Calculated properties

nickel cadmium thallium sulfide (Ni3CdTlS2) [R-3m] by PBEsol => volume 16 Å³ per atom
SnNbO3F [Cc] by r2SCAN+rVV10 => volume 14 Å³ per atom